Calculated properties

Formula; Space group; Case; measured; Method; Calculated band gap [eV]
L12 TiPd3; Pm-3m, no. 221; ε_biax = +1.5% in the (111) plane; -; OFR2; 0.00
orthorhombic Mg-Zn-Ga compound MgZn2Ga3; Cmmm, no. 65; -; -; HSE06 hybrid DFT; 0.00
tetragonal titanium telluride (Ti3Te2); I4/mmm, no. 139; -; -; HSE06+D3(BJ); 0.00
hexagonal PtSn; -; ε_biax = -1.5% in the (0001) plane; unstrained PtSn (B8_1, P63/mmc): band gap 0 eV (a metal, no gap); r2SCAN meta-GGA; 0.00